BaRh2GaGe (space group I4mm); r²SCAN; electric field gradient Vzz at Ba -16.5 ×10²¹ V/m²; electric field gradient asymmetry η at the barium nucleus 0.00; magnitude of the Ba quadrupole coupling constant 94.3 MHz; Ba NQR frequency ν_NQR (highest line) 47.1 MHz; electric field gradient Vzz at Rh 2.42 ×10²¹ V/m²; electric field gradient asymmetry η at the rhodium nucleus 0.06
CeFeSi (space group P4/nmm); r²SCAN; R at λ = 450 nm 44 %; R at λ = 550 nm 46 %; R at λ = 633 nm 50 %; R at λ = 650 nm 51 %
W2FeB2 (space group P4/mbm, #127); r²SCAN (remark: metallic, and in good metals electrons carry most of the heat); ratio of bulk to shear moduli (K/G) 1.60; longitudinal wave velocity 6.44 km s⁻¹; transverse acoustic velocity 3.75 km s⁻¹; mean sound speed 4.16 km s⁻¹; Debye temperature (ΘD) 566 K; minimum lattice thermal conductivity κ_min 1.6 W/m-K
Nb3VMo (space group C2/m, #12); r²SCAN; G 58.5 GPa; Young's modulus 158 GPa; Poisson ratio 0.35; ρ 8.43 g/cm³; B 174 GPa; universal anisotropy index A^U 0.63